DFT results

Calculations on Fe4LuSi2 (Pnnm) with r2SCAN meta-GGA yield a cell volume per atom of 13.6 Å³ per atom. With r2SCAN meta-GGA, we obtain for Cr4Si3 (Pna21) a cell volume per atom of 12.2 Å³ per atom. Calculations on Bi2PN (C2) with r2SCAN+rVV10 yield a cell volume per atom of 25.9 Å³ per atom. With r2SCAN meta-GGA, we obtain for Fe2YSiC (Cmcm) a modulus of rigidity of 83 GPa and a Young's modulus of 209 GPa. Calculations on Hf6Ge (Pbcm) with r2SCAN meta-GGA yield a magnetization M of 0.00 Bohr magnetons per atom. Calculations on V5Ba2As5 (I4/m) with r2SCAN meta-GGA yield a modulus of rigidity of 29 GPa and a Young's modulus of 72 GPa. In experiments on VO2 (P21/c), the band gap is 0.6 eV. With r2SCAN meta-GGA, we obtain for vanadium dioxide (I-4m2) a theoretical electronic band gap of 0.00 eV. With r2SCAN+rVV10, we obtain for YPSe3 (P-1) a formation enthalpy of -1.05 eV atom⁻¹. With r2SCAN+rVV10, we obtain for Nb2MoTe4 (P1) a mass per unit volume of 7.01 g cm⁻³, an energy relative to competing phases of 64 meV per atom, a cohesive energy of 4.63 eV atom⁻¹ and a density of states at the Fermi level of 0.38 per eV per atom. With r2SCAN meta-GGA, we obtain for Ta2ZrC2 (R3m) a magnetization M of 0.00 Bohr magnetons per atom. With r2SCAN meta-GGA, we obtain for PtLi2O2 (Immm) a modulus of rigidity of 48 GPa and a Young's modulus of 124 GPa. With r2SCAN meta-GGA, we obtain for Y2MgMoO6 (P21/c) a cell volume per atom of 11.7 Å³ per atom. Calculations on Sc2CuTe2F4 (P4mm) with r2SCAN+rVV10 yield a formation enthalpy of -2.77 eV atom⁻¹. Calculations on AlMnB (C2/m) with r2SCAN meta-GGA yield a magnetization M of 0.00 Bohr magnetons per atom. With r2SCAN meta-GGA, we obtain for the (001) surface of Al20Fe10Mo3Si6 (I4/mmm) a vacuum work function of 3.42 eV. With r2SCAN meta-GGA, we obtain for TiCaC (P4/nmm) a largest local moment of 0.09 μ_B, a μ_0M_s of 0.01 T and an abs((N_↑ − N_↓)/(N_↑ + N_↓)) at E_F of 22 %. Calculations on Pb3S (I4/mmm) with r2SCAN+rVV10 yield a magnetization M of 0.00 Bohr magnetons per atom. With r2SCAN meta-GGA, we obtain for Fe3CoB3 (Cmcm) a mass per unit volume of 7.14 g cm⁻³, an energy relative to competing phases of 33 meV per atom, a cohesive energy of 5.56 eV atom⁻¹ and a density of states at the Fermi level of 0.42 per eV per atom. Calculations on BaMgVF6 (P312) with r2SCAN+U (remark: the magnetic order is undecided) yield a largest local moment of 2.28 μ_B, a μ_0M_s of 0.25 T and a lowest energy among non-FM spin configurations, referenced to FM of 0.0 meV per magnetic atom. Measurements on In2Te3 (F-43m) find a density of 5.8 g/cm³ and a cohesive energy of 2.72 eV per atom (heats of formation). With r2SCAN+rVV10, we obtain for indium(III) telluride (R3m) a mass per unit volume of 5.90 g cm⁻³ and a cohesive energy of 2.95 eV atom⁻¹. With r2SCAN meta-GGA, we obtain for ZrCu3O5 (P2/c) a formation enthalpy of -1.68 eV atom⁻¹. Calculations on KVH2P2O6 (Cmc21) with r2SCAN+U yield a mass per unit volume of 2.75 g cm⁻³ and an energy relative to competing phases of -11 meV per atom. With the RPA on formation and cohesion (on r2SCAN's orbitals), we obtain for NiLaSi (P-6m2) a RPA formation energy of -0.65 eV atom⁻¹. In the lab, RuO2 (P42/mnm) shows a density of 6.97 g/cm³ (rutile) and a cohesive energy of 5.02 eV per atom (heats of formation). With r2SCAN meta-GGA, we obtain for rutile ruthenium dioxide a mass per unit volume of 7.03 g cm⁻³, an energy relative to competing phases of -208 meV per atom, a cohesive energy of 5.19 eV atom⁻¹ and a density of states at the Fermi level of 0.38 per eV per atom. With r2SCAN meta-GGA, we obtain for Rb2FeAl3 (P4/nmm) a magnetization M of 0.00 Bohr magnetons per atom. With r2SCAN meta-GGA, we obtain for Fe4DySi2 (Pnnm) a formation enthalpy of -0.40 eV atom⁻¹. Calculations on AlCuFeGe (F-43m) with DFT (PBEsol) yield a mass per unit volume of 7.38 g cm⁻³, an energy relative to competing phases of 257 meV per atom and a density of states at the Fermi level of 0.68 per eV per atom. With PBEsol+DMFT at 600 K with a fixed double counting, paramagnetic, we obtain for Pd2CoTe2 (Ibam) (double counting: fixed, bands: pbesol, kelvin: 600) an energy gap from paramagnetic DMFT of 0.0 eV, a DMFT mass enhancement of 1.24, a DMFT Sommerfeld coefficient C_el/T per formula unit of 5.7 mJ/(mol K²), a largest long-lived local moment of the paramagnet along a single axis from dynamical mean-field theory of 0.17 μ_B and a largest equal-time local moment ⟨m_z²⟩^(1/2) from dynamical mean-field theory (DMFT) of 1.41 μ_B. Calculations on VSr5Sb4 (P1) with r2SCAN meta-GGA yield a cell volume per atom of 34.0 Å³ per atom. With r2SCAN meta-GGA, we obtain for B3NO6 (P1) a B_0 of 13 GPa. Calculations on GdIBr (R3m) with r2SCAN+rVV10 yield a B_0 of 23 GPa. With r2SCAN meta-GGA, we obtain for Zn5AgC3 (P3) a mass per unit volume of 6.49 g cm⁻³, an energy relative to competing phases of 33 meV per atom, a cohesive energy of 3.66 eV atom⁻¹ and a density of states at the Fermi level of 0.14 per eV per atom.